Computed values

alpha-quartz SiO2 (P3221), H migration by the interstitial mechanism, path: the lowest for long-range travel along one line, charge -1 by HSE06 (remark: a rival form or path lies close; not checked against measurements) -> minimum eigenvalue of ΔPij = Pij(saddle) − ⟨Pij(ground state)⟩, averaged over orientations, P being the elastic dipole tensor (positive for expansion) -3.7 eV, intermediate principal value of the saddle-point elastic dipole tensor relative to the orientation-averaged ground state (positive = expansive) -1.2 eV, max. principal value of the migration dipole tensor, transition state minus orientational average of the ground state (> 0 for expansion) 1.6 eV
a rearranged form of amorphous InGaZnO4 with OH, after adsorbing 5.2 HCl per nm², 1.16 nm² cell by r²SCAN+rVV10 (remark: a rebuilt layer, which a real surface needn't reach; one patch of a glass that a learned potential made) -> mean net atomic charge (Bader) of added H with 1 O neighbors 0.62 e, r(H-O), average bond length for added H atoms bonded to 1 O 0.981 Å